DFT results

1. orthorhombic ZnGa3Al4 in Pmna: r²SCAN L* 97, a* coordinate in CIELAB color space 0.00, CIE b* 0.00, C* (CIELAB color) 0.00
2. trigonal SrNpZrO6 in P-31c: r²SCAN volume per atom 15.7 A^3/atom
3. Li2MgNpSe4 in P2/m: r²SCAN hole effective mass along b 0.53 mₑ, effective mass of holes in a direction inclined at 9° to [101] 4.6 mₑ, effective mass of holes in a direction inclined at 9° to [10−1] 7.2 mₑ
4. hexagonal RbKS2 in P-62m: r2SCAN+rVV10 zz component of the Rb electric-field-gradient tensor in its principal axis system -0.98 ×10²¹ V/m², Rb-site field-gradient asymmetry parameter 0.43, Rb quadrupolar coupling constant C_Q (absolute value) 3.16 MHz, highest ν_NQR(Rb) 1.63 MHz, zz component of the K electric-field-gradient tensor in its principal axis system -0.11 ×10²¹ V/m², K-site field-gradient asymmetry parameter 0.46
5. triclinic C13H14ClN5 in P-1: r2SCAN+rVV10 effective mass m_n* for electrons 14° away from the c axis 8.0 mₑ, effective electron mass at 26° to the a direction 16 mₑ, conduction-band effective mass 17° off the ac-plane normal 30 mₑ
6. K3Na3NiF8 in R-3m: r2SCAN+U shifted to the HSE06 gap long-wavelength limit of the optical refractive index n_∞ 1.39, clamped-ion dielectric permittivity ε(∞) 1.92, 589 nm refractive index 1.39, double refraction at long wavelengths 0.005, 589 nm birefringence 0.005, Abbe no. 84
7. CoTe2I in P-1: r2SCAN+rVV10 formation energy from the elements -0.13 eV/atom
8. rhombohedral MgHfSn2 in R-3m: r²SCAN mean Bader atomic volume of magnesium 7.7 Å³, mean Bader atomic volume of hafnium 19.1 Å³, mean Bader atomic volume of tin 32.0 Å³
9. orthorhombic Sr3SbP in Pnma: r2SCAN+rVV10 shifted to the HSE06 gap computed E_onset − E_g 0.13 eV, threshold energy for direct absorption of 10 per micrometer 2.26 eV, optical absorption coefficient for vertical transitions at a wavelength of 589 nm 4.6 per μm, η_max of an ideal 0.5 μm thick solar cell (direct transitions only) 25.4 %
10. orthorhombic BaInF5 in P2_12_12_1: r²SCAN m_e* along b 0.53 mₑ, electron effective mass along the a axis 0.56 mₑ, electron effective mass m_e* along the c direction 0.71 mₑ
11. orthorhombic W5NiIr6 in Immm: r²SCAN ρλ product along the least favorable axis 21.8 ×10⁻¹⁶ Ω m²
12. rhombohedral TaW2Se4S2 in R3m: r2SCAN+rVV10 magnetization M 0.06 μB per atom
13. rhombohedral CaY2Mg9 in R-3m: r²SCAN on-site magnetic moment m_Y 0.20 μB
14. monoclinic Ba6AuN3 in P2_1/m: r2SCAN+rVV10 PDOS(E_F) of barium 5d orbitals per eV per atom of Ba 0.32, PDOS(E_F) of gold 5d orbitals per eV per atom of Au 0.013, PDOS(E_F) of nitrogen 2p orbitals per eV per atom of N 0.11
15. tetragonal PtPb2 in I4/mcm: r²SCAN density of states at the Fermi level 0.48 per eV per atom
16. cubic Ho4FeGa12 in Im-3m: r²SCAN mean Bader charge on holmium atoms 1.43 e, mean Bader charge on iron atoms -0.11 e, mean Bader charge on gallium atoms -0.47 e